formula  space group  case  functional  remark  result
MgAl2O4  R3m  -  HSE06  -  theoretical band gap 6.7 eV
PbBi2Te2Se2  P2/m  +3% uniaxial strain along [100], other dimensions held  revTPSS  -  m_e* 0.21 m0
AlPtZr  P6̄2m  -3% strain along [11̄00], no Poisson relaxation  CHGNet 0.3.0 (machine-learned potential)  -  E(ε) − E(0) 8.280 meV atom⁻¹; uniaxial stress (+ tensile, − compressive) -5.332 GPa
ordered YTa₀.₅Nb₀.₅O₄  Pnc2  external pressure of 12 GPa  r²SCAN  -  cell volume per atom 12 A^3/atom
Ni4CuAl3  Pmmm  -  vdW-DF-cx  -  E_f -0.5 eV per atom
ordered Na₀.₅Li₀.₅BaNb₂O₆  I4/mmm  -  PBEsol  -  N(E) within ~0.4 eV of E_F 0.173 states/eV per atom
N₂SSbZr₄  P6̄m2  -  TM  -  N(E) within ~0.2 eV of E_F 0.398 states/eV per atom
CoCuNi₂Pt₄  P4mm  -  PBEsol  -  N(E) within ~0.2 eV of E_F 1.155 states/eV per atom; spin polarization near the Fermi level -45.15 %; Hill-averaged shear modulus G_H 103.3 GPa; modulus of elasticity (Hill average) 271.9 GPa; elastic constant C11 420.0 GPa; elastic constant C12 142.2 GPa
Co₄Fe₃Mn₃  P3m1  -  MACE-MPA-0 (machine-learned potential)  without LO-TO splitting  highest-frequency Γ mode without LO–TO splitting 223 cm^-1
Al₅As₄In₂Sb₃  R3m  -  HSE06  doubtful: it includes the strain energy of another functional's geometry  E_f -0.4 eV per atom
Fe2ZnAl  I4/mmm  no spin  BEEF-vdW  -  cell volume per atom 12 A^3/atom
KNbO₃  Amm2  external pressure of 5 GPa  HSE06  -  theoretical E_g (direct) 4.270 eV